DFT results

atomic H adsorbed on Al-terminated θ-CuAl2(001) precovered with 2.2 dmap per nm², 1.83 nm² cell, dmap: 1-dimethylamino-2-propoxide by r2SCAN+rVV10//rev-vdW-DF2 (remark: the same calculation in rev-vdW-DF2 missed its lab check on clean surfaces; the surface itself rearranges) -> formation energy (against H2(g)) -0.30 eV
perovskite BaZrO3 with 1 Sc substituting for Zr and 1 H interstitial per 8 formula units, unstressed, most stable arrangement identified, Pm space group by r2SCAN+rVV10 (remark: not checked against measurements) -> mean bond length of Ba 2.947 Å, shortest bond of Ba 2.797 Å, effective coordination number of Ba 11.5, largest displacement of Ba from its ideal site 0.10 Å, mean bond length of Zr 2.100 Å, shortest bond of Zr 1.995 Å